DFT results

ZnMn2As2 (Cm, #8); r²SCAN, averaged at 300 K; mean hole effective mass mh* 0.44 m_0
Ag2BeGeTe4 (I-4); r²SCAN+rVV10; me* 0.28 m_0